Calculated properties

gaseous Cr(CO)3(SMe2), name: tricarbonyl(dimethyl sulfide)chromium
functional: ωB97M-V//ωB97X-D3(BJ)
remark: not checked against measurements; a ground state's spin is unsure
adiabatic ionisation energy: 5.49 eV

gaseous ZnBr2, name: zinc dibromide
functional: r²SCAN-D4//ωB97X-D3(BJ)
remark: not checked against measurements; this method's vertical and adiabatic electronic energies are in an impossible order, so at least one is poor
adiabatic ionisation energy: 10.38 eV

gaseous Pt(CO)(PMe3), name: carbonyl(trimethylphosphine)platinum
functional: ωB97M-V//ωB97X-D3(BJ)
remark: not checked against measurements
adiabatic ionisation energy: 7.17 eV

gaseous SeMe(NEt2), name: (diethylamido)(methyl)selenium
functional: CCSD(T)//ωB97X-D3(BJ)
remark: not checked against measurements; the ion is at best metastable
adiabatic ionisation energy: 7.20 eV

gaseous CdCl2, name: cadmium dichloride
functional: PBE0-D3(BJ)//ωB97X-D3(BJ)
remark: not checked against measurements; this method's vertical and adiabatic electronic energies are in an impossible order, so at least one is poor
adiabatic ionisation energy: 11.09 eV

gaseous ScCl(NEt2), name: chloro(diethylamido)scandium
functional: ωB97M-V//ωB97X-D3(BJ)
remark: not checked against measurements
adiabatic ionisation energy: 5.73 eV

gaseous V(SiMe3)Cl2, name: dichloro(trimethylsilyl)vanadium
functional: ωB97M-V//ωB97X-D3(BJ)
remark: not checked against measurements
adiabatic ionization potential with rearrangement of the cation: 6.24 eV

gaseous NMe2, name: dimethylaminyl radical
functional: CCSD(T)//ωB97X-D3(BJ)
remark: not checked against measurements
adiabatic ionization potential with rearrangement of the cation: 5.73 eV

gaseous SeH(NHtBu), name: (tert-butylamido)hydridoselenium
functional: ωB97M-V//ωB97X-D3(BJ)
remark: not checked against measurements; the ion is at best metastable
adiabatic ionisation energy: 7.71 eV

gaseous SbH2(OtBu), name: (tert-butoxo)dihydridoantimony
functional: CCSD(T)//ωB97X-D3(BJ)
remark: not checked against measurements; the ion is at best metastable
adiabatic ionisation energy: 8.65 eV

gaseous TaCl4(NiPr2), name: tetrachloro(diisopropylamido)tantalum
functional: ωB97M-V//ωB97X-D3(BJ)
remark: not checked against measurements; the ion is at best metastable
adiabatic ionisation energy: 8.24 eV

gaseous WCl5(NiPr2), name: pentachloro(diisopropylamido)tungsten
functional: PBE0-D3(BJ)//ωB97X-D3(BJ)
remark: not checked against measurements; the ion is at best metastable
adiabatic ionisation energy: 8.36 eV

gaseous MgPh, name: phenylmagnesium
functional: ωB97M-V//ωB97X-D3(BJ)
remark: not checked against measurements
adiabatic ionisation energy: 6.52 eV

gaseous SiF2(iPr-amd), name: (N,N'-diisopropylacetamidinato)difluorosilicon
functional: ωB97M-V//ωB97X-D3(BJ)
remark: not checked against measurements
adiabatic ionisation energy: 4.43 eV